First-principles data

With r²SCAN, we obtain for Mg on the Ru site at the coincidence interface between RuAl(110) and O-terminated α-quartz SiO2(0001) (1 solute per 1.26 nm², 10:6 surface unit cell match, twist angle 0°, SiO2 strain 1.1% and -1%) (remark: not checked against measurements; an idealized interface, with no sites tried inside the SiO2; the partner has distorted; may not be fully relaxed; the host has moments that may be an artifact; the interface was relaxed in a higher electronic state; the conductor would break within itself first; the fracture surfaces are metastable; the bare oxygen-rich face may have a lower form) a free-surface segregation energy from a substitutional site in bulk RuAl (negative if bound) (solute on the RuAl fracture surface) of -1.55 eV.